Simulation summary

According to r2SCAN, an In atom (with a share of the trapped electrons; neighbours O at 2.01, 2.18 and 2.21 Å; nearest metal In at 2.77 Å; 2.19 Å from the defect) at an O vacancy (charge 0; the missing O was bonded to 2 In and 1 Zn; nearest metals In at 2.1 Å, In at 2.2 Å, Zn at 2.5 Å, Zn at 2.8 Å and Zn at 3.6 Å) in low-density a-InGaZnO4 model with ρ = 4.75 g·cm⁻³ (remark: not checked against measurements; a learned potential made the glass; with the core hole its sign may differ) has an In 1s XPS binding energy shift (initial-state approximation) referenced to the mean of all In sites in the defect-free film of 0.52 eV and an In 1s binding energy shift without final-state effects, relative to the same atom in the absence of the defect of 0.43 eV.